AlI3 on Al/Rh-terminated RhAl(110) in the presence of preadsorbed CH2CHCH2 (3.0 × 10¹⁴ cm⁻²), 1.01 nm² cell
functional: rev-vdW-DF2
remark: this method missed its lab check on clean surfaces
ΔE_ads (negative for stable adsorption): -2.36 eV

CoAl(110)/Pca2_1-HfO2(001)/CoAl(110) heterostructure under short-circuit boundary conditions, 8 cation planes thick, CsCl-type CoAl strained to fit the film, abrupt single-domain model, polarization counted from cubic fluorite
functional: RPBE on r²SCAN+rVV10 geometries
remark: not checked against measurements; the electrode is strained by up to 7.3%
normal component of the electric field within the film (negative if directed against the polarisation): 6.9 MV/cm

bare Rh(111), ordered monolayer of the carboxylic acid C5H10O2 (R-COOH → RCOO* + ½ H2, R = butyl), 5.36 molecules per nm², 1 per cell
functional: rev-vdW-DF2
remark: not checked against measurements
SAM formation energy per molecule vs the unfunctionalized surface and gas-phase precursor (negative if exothermic): -1.09 eV
areal reaction energy ΔE/A (uncoated surface and gas as reference, ΔE < 0 favorable): -5.9 eV/nm²
work function of the bare surface: 5.46 eV

amorphous In-Ga-Zn-O (In:Ga:Zn = 1:4:1), Ga atom (bonded to 4 O; 2.78 Å from the defect) at interstitial H (charge -1; as H on metal; nearest metals In at 1.7 Å, Ga at 2.6 Å, In at 2.7 Å, Ga at 2.8 Å and Zn at 2.8 Å)
functional: r2SCAN meta-GGA
remark: such values missed their lab check; a learned potential made the glass; usually not the lowest form at this charge
⁷¹Ga quadrupolar coupling constant C_Q: 21.6 MHz
EFG asymmetry parameter η: 0.85

reaction AlH3(N(CH3)3)* → AlH2(N(CH3)3)* + H* on Mo(110) precovered with 2.3 acac per nm², 1.75 nm² cell, acac: acetylacetonate
functional: harmonic transition-state theory on RPBE//rev-vdW-DF2
remark: it may split as it lands; the layer has a lower arrangement that the search missed; may be too fast, as any rise to the separated fragments isn't counted
log10(k_f/s⁻¹) at 200 °C: 13.0
log10(k_f/s⁻¹) at 300 °C: 13.1
log10(k_f/s⁻¹) at 400 °C: 13.1

amorphous In-Zn oxide (In:Zn = 5:1), O atom (bonded to 4 In; 3.16 Å from the defect) at an O vacancy holding one H (charge -1; as H on metal; the missing O was bonded to 3 In; nearest metals In at 1.7 Å, In at 2.0 Å, In at 2.3 Å, In at 2.9 Å and Zn at 3.4 Å)
functional: r2SCAN meta-GGA
remark: such values missed their lab check; a learned potential made the glass; the structure isn't a minimum in HSE06; it may ionize in a larger cell; metals trap two of the electrons, and in HSE06 such forms are almost never as stable as charge +1
C_Q (e²qQ/h) of ¹⁷O: -2.93 MHz
EFG asymmetry parameter η: 0.74

gas-phase oxidative addition Rh(EtCp) + SiH2Cl2 → RhH(SiHCl2)(EtCp)
functional: ωB97M-V//ωB97X-D3(BJ)
remark: this method missed its lab check on transition metals' reaction enthalpies; a species has a lower, rearranged form; an atom bridges the metal and another atom in the product
reaction enthalpy ΔH_r (298 K): -211.5 kJ mol⁻¹
reaction Gibbs free energy (T = 100 °C, p = 1 bar): -138.2 kJ mol⁻¹
reaction Gibbs free energy (T = 200 °C, p = 1 bar): -117.9 kJ mol⁻¹
reaction Gibbs free energy (T = 300 °C, p = 1 bar): -97.7 kJ mol⁻¹
reaction Gibbs free energy (T = 400 °C, p = 1 bar): -77.6 kJ mol⁻¹

hydroxylated monoclinic HfO2(-111), with 2.3 terminal OH and 2.3 bridging OH per nm², band of the Hf-O stretch of O bonded to Hf and Mo (mixed with the Hf-O stretch of OH bonded to three Hf; the lower in wavenumber of 2 such; one mode per cell) at the reacting site after the step O-H* + O-MoO2Cl* → (O)2MoO2* + HCl (earlier: MoO2Cl2 binds at O-H and loses Cl as HCl), 1.3 nm² cell
functional: DFT (PBEsol)
remark: other bonds also changed, which the equation doesn't show; the product may have lower forms
average length of the stretching bonds: 2.115 Å

bare β-Si3N4(0001), surface Si atom (bonded to 3 N, and to C of the adsorbate; 0.2 Å below the adsorbate-free surface's top heavy atom) beside intact adsorbed AlEt3, coverage 0.67 per nm²
functional: HSE06 ΔSCF on r²SCAN+rVV10 geometries
remark: its lab check passed, but had no case like this; the surface is metastable, as it has a lower form; at best metastable, as a reacted form is lower
E_B(Si 2p3/2) (adsorbate-free surface E_vac = 0, calibrated to one experimental line): 106.25 eV
ΔBE(Si 2p3/2) vs. the substrate peak: -0.56 eV

Hf(NH2)(HF)F2(ads) on HfN(100) with Hf/N termination
functional: optB88-vdW//rev-vdW-DF2
remark: the same calculation in rev-vdW-DF2 missed its lab check; some starts fell apart, so it may be short-lived
E_f (vs. Hf(s), HF(g), NH3(g), H2(g)): -6.62 eV

cubic yttrium(III) oxide [No. 206], N_{O} defect, net spin 1 μB at charge 0 and 0 μB at charge -1
functional: HISS
mass-weighted structural difference ΔQ = (Σ m_i ΔR_i²)^½ between charge states 0 and -1: 2.23 amu^½ Å
ΔR_max between charge states 0 and -1: 0.13 Å

SiBr* + H* → HBr* + Si* on the silicon-terminated (110) surface of Mo5Si3
functional: optB88-vdW//rev-vdW-DF2
remark: the same calculation in rev-vdW-DF2 missed its lab check
activation energy E_a (reference: reactants adsorbed separately): 1.88 eV